First-principles data

a-In–Ga–Zn–O with cation ratio In:Ga:Zn = 2:3:1, O atom (neighbours Ga at 1.81 Å (which has 4 O), Ga at 1.84 Å (4 O), In at 2.45 Å (5 O); 2.97 Å from the defect) at an O vacancy (charge +1; the missing O was bonded to 2 In and 2 Ga; nearest metals In at 2.0 Å, In at 2.4 Å, Ga at 2.4 Å, Ga at 2.7 Å and Zn at 3.1 Å) | HSE06 on r2SCAN geometries (remark: not checked against measurements; a learned potential made the glass; it may ionize in a larger cell; this form is never the stable one in HSE06) | ¹⁷O isotropic hyperfine coupling constant -53.5 MHz | ¹⁷O hyperfine tensor eigenvalue closest to zero -45.7 MHz | intermediate-magnitude principal value of the ¹⁷O hyperfine tensor -46.1 MHz | principal value of A(¹⁷O) with the largest magnitude -68.8 MHz
formation of [In(CH₄N₂O)(H₂O)₅]³⁺ from [In(H₂O)₆]³⁺ and CH₄N₂O in water with loss of H₂O, ligand, in any protonation state: urea | r2SCAN-D4/SMD//B3LYP-D4 with no outer waters (remark: the same calculation in ωB97M-V/SMD missed its lab check; the method's mean absolute error on like measurements is 8.8 log units) | base-10 logarithm of the binding constant K at 25 °C 2.0
tantalum in Im-3m, #229, uniaxial tension along [100] superimposed on a constant hydrostatic tensile stress of 2 GPa, other stress components relaxed, stress and strain relative to the hydrostatic state | r²SCAN | volume change at 1% tensile strain 0.2 % | volume change at 2.5% tensile strain 0.6 % | volume change at 5% tensile strain 1.3 % | volume change at 7.5% tensile strain 2.0 % | volume change at 10% tensile strain 2.7 % | volume change at 12.5% tensile strain 3.3 %
reaction Cu(P(CH3)3)(acac)(g) + 3/2 [AlI3]2(g) + 7/2 H2(g) → CuAl2(s) + Al(acac)I2(g) + P(CH3)3(g) + 7 HI(g), acac: acetylacetonate | RPBE//rev-vdW-DF2 (remark: this method missed its lab check, putting depositions too far uphill) | reaction energy (electronic) 4.65 eV | reaction free energy ΔG(T = 200 °C, p_i = 1 bar for each gas) 2.32 eV | reaction free energy ΔG(T = 300 °C, p_i = 1 bar for each gas) 1.89 eV | reaction free energy ΔG(T = 400 °C, p_i = 1 bar for each gas) 1.48 eV
silicon, Ce on a lattice site | DD-RSH-CAM (remark: not converged with the cell's size; a charge may not be stable; not checked against measurements) | ZPL for capture of a valence-band hole (initial charge state 0) 0.58 eV
first transition state in the aqueous oxidation of the Si-H bond of Si(GeH3)(SiH3)(OH)-H (a cluster model of SiGe) by H2O2, 3 further explicit waters, etchant at 1 mol/L, multistep oxidation; at this point: Si-O forms and H transfer | B3LYP-D4/C-PCM | length of the Si–H bond to the leaving group 1.541 Å | imag. freq. (abs. value) 421 cm-1 | incipient Si–O bond length 1.995 Å | ∠(forming bond, bond to LG) 175 °
Al-terminated Al₃Ti(110) surface with one Al atom at 5.4 Å depth replaced by S | BEEF-vdW on rescaled rev-vdW-DF2 geometries (remark: the same calculation in rev-vdW-DF2 missed its lab check on pure metals; not fully relaxed) | energy to replace one aluminum atom with sulfur, using gaseous H₂S minus H₂ as the source and solid aluminum as the sink 0.39 eV
gas-phase reaction PtCl → Pt + Cl | CCSD(T)//PBE0-D3(BJ) (remark: not checked against measurements; spin-orbit coupling is treated only roughly; a ground state's spin is unsure; the program warned about an electronic state) | ΔH_diss(298 K) of the bond 277.3 kJ/mol